Simulation summary

MgLa$_{2}$ [I4/mmm], 3 GPa by PBEsol => volume per atom 28.7 Å³/atom
Sc5Sb4S [Immm], -0.8% uniaxial strain along [010] by PBEsol => volume per atom 22.9 Å³/atom
ordered Sr$_{0.5}$Ca$_{0.5}$S$_{2}$ [P4/nbm] by PBEsol => volume per atom 21.6 Å³/atom
Ta$_{5}$Cr$_{4}$ [I4/mmm], ε$_{biax}$ = -1% in the (110) plane by SevenNet-l3i5 (machine-learned potential) => volume per atom 15.3 Å³/atom
MgCd$_{2}$Zn$_{2}$O$_{5}$ [F222] by SG4 => volume per atom 13.5 Å³/atom
V2NbCu3 [P4/mmm] by HSEsol => volume per atom 12.9 Å³/atom
Al5H9 [I4mm] by rev-vdW-DF2 => volume per atom 17.9 Å³/atom
BaHgSb$_{2}$ [P4/nmm] by MACE-MPA-0 (machine-learned potential) (remark: doubtful: it relaxed to a cell whose proportions differ from the given one's by over 8%) => volume per atom 32.7 Å³/atom